First-principles data

compound	space group	theory	result
monoclinic LiTlAgBr3	P2_1/m	r2SCAN+rVV10	ΔH_f -1.01 eV atom⁻¹
orthorhombic SrAg4Ge2	Cmmm	DFT (r2SCAN)	spectral reflectance R(λ) at 450 nm 52 %; spectral reflectance R(λ) at 550 nm 54 %; spectral reflectance R(λ) at 633 nm 54 %; spectral reflectance R(λ) at 650 nm 56 %
triclinic Ca2AgIrO6	P1	DFT (r2SCAN)	bulk modulus B_0 98 GPa
tetragonal MgGa9Al2	P4/mmm	DFT (r2SCAN)	spectral reflectance R(λ) at 450 nm 93 %; spectral reflectance R(λ) at 550 nm 93 %; spectral reflectance R(λ) at 633 nm 93 %; spectral reflectance R(λ) at 650 nm 93 %
La2CoIrN	P4/mmm	DFT (r2SCAN)	number of electrons in occupied 5d states per La atom 2.0; centroid of the occupied La 5d PDOS (E_F = 0) -2.62 eV; number of electrons in occupied 4f states per La atom 0.2; centroid of the occupied La 4f PDOS (E_F = 0) -1.99 eV; number of electrons in occupied 3d states per Co atom 7.5; centroid of the occupied Co 3d PDOS (E_F = 0) -2.45 eV
RbAcSiS4	P21/m	r2SCAN+rVV10	electron effective mass m_e* along the b direction 0.73 m0; effective mass of electrons at an angle of 8° to [10−1] 1.1 m0; effective mass of electrons at an angle of 10° to [101] 2.8 m0
hexagonal Y2CBi	P6_3/mmc	DFT (r2SCAN)	real part of the dielectric function at 633 nm 2.2; ε_2 at 633 nm 14
monoclinic Na2HfSnSe4	P2/m	r2SCAN+rVV10	Fermi-level density of states 0.035 per eV per atom
tetragonal PdAg4Au4	I4/mmm	DFT (r2SCAN)	elastic constant C11 179 GPa; elastic constant C12 97.8 GPa; elastic constant C13 122 GPa; elastic constant C33 160 GPa; elastic constant C44 54.7 GPa; elastic constant C66 24.3 GPa
monoclinic K2TlUSe4	P2/m	hybrid DFT (HSE06)	calculated E_gap 1.21 eV
triclinic C11H11NO6	P-1	r2SCAN+rVV10 shifted to the HSE06 gap	long-wavelength refractive index 1.73; ε_inf 3.00; index of refraction n for 589 nm light 1.78; long-wavelength birefringence 0.283; optical birefringence at 589 nm 0.345; Abbe value 19
NbVO5	P21/c	DFT (r2SCAN)	average QTAIM atomic volume of Nb 9.0 Å³; average QTAIM atomic volume of V 7.8 Å³; average QTAIM atomic volume of O 17.2 Å³
monoclinic HfZrPd2Sn2	Pm	DFT (r2SCAN)	Bader partial charge averaged over Hf sites 1.72 e; Bader partial charge averaged over Zr sites 1.66 e; Bader partial charge averaged over Pd sites -1.49 e; Bader partial charge averaged over Sn sites -0.20 e
In2AlCrSe6	C2/c	r2SCAN shifted to the HSE06 gap	calculated absorption edge offset above E_g 0.18 eV; direct absorption onset at α = 10 μm⁻¹ 1.99 eV; direct contribution to the absorption coefficient at 589 nm 11 per μm; maximum theoretical PV efficiency for a 0.5-micrometer-thick absorber (direct absorption only) 27.2 %
cubic HfCo4Ni	F-43m	DFT (r2SCAN)	Bader partial charge averaged over Hf sites 1.62 e; Bader partial charge averaged over Co sites -0.34 e; Bader partial charge averaged over Ni sites -0.25 e
orthorhombic KCuPuS3	Cmcm	DFT (r2SCAN)	convex hull distance ΔE_hull 0.0 meV/atom; cohesive energy E_c 4.32 eV atom⁻¹; ρ 5.16 g cm⁻³; E_form (SOC) -1.517 eV atom⁻¹